Formula  Method  Remark  Result
an O vacancy holding one H in amorphous In-Ga-Zn oxide (In:Ga:Zn = 1:1:2)  DD-PBE0  a learned potential made the glass; not checked against measurements  standard deviation across sites of the minimum activation energy for a single hop of H from a metal to a hydroxyl, in the +1 charge state 0.33 eV; standard deviation of the easiest single hop's barrier height over sites, for H hopping from metal to metal in charge state +1 0.76 eV
V_O-2H complex in a-InGaZnO4  HISS  a learned potential made the glass; not checked against measurements  s.d. among sites of the barrier for the easiest single hop taking two metal-bound hydrogen atoms to one metal-bound hydrogen atom and an OH group (defect charge 0) 0.36 eV; standard deviation of the easiest single hop's barrier height over sites, for H hopping from metal to metal in charge state 0 0.56 eV